Calculated properties

compound, system, method, remark, site-projected s spin magnetisation (PAW sphere) [electrons], p-electron spin moment of the atom within its PAW sphere [electrons]
underdense amorphous InGaZnO₄ of density 5.24 g/cm³, "O atom (neighbours Ga at 2.00 Å (which has 5 O), Ga at 2.02 Å (4 O), In at 2.25 Å (4 O), In at 2.27 Å (3 O); 3.01 Å from the defect) at an O vacancy holding one H (charge 0; as H on metal; the missing O was bonded to 2 In and 2 Zn; nearest metals In at 1.8 Å, In at 2.2 Å, Zn at 2.3 Å, Zn at 2.5 Å and Ga at 4.0 Å)", LAK on r2SCAN geometries, a learned potential made the glass; this form is never the stable one in HSE06, 0.015, 0.091